clean TiN(100) surface, reaction [C2H3O2]* + Mo(CO)6 → [C2H3O2]Mo(CO)5* + CO at a full inhibitor layer of acetic acid (bound by AcOH → C2H3O2* + ½ H2; 5.6 per nm²), less one molecule per cell,, 1.78 nm² cell, gas at 10 Pa; transition-state theory on rev-vdW-DF2//r2SCAN+rVV10 (remark: not checked against measurements; an upper limit; assumes that the by-product leaves freely; other bonds change too; the final products' energy is unknown; with estimated vibrations); log10 of the net rate per site in s⁻¹ at 150 °C, for this reaction in the absence of competing ones -12.1; log10 of the net rate per site in s⁻¹ at 250 °C, for this reaction in the absence of competing ones -10.3; log10 of the net rate per site in s⁻¹ at 350 °C, for this reaction in the absence of competing ones -9.1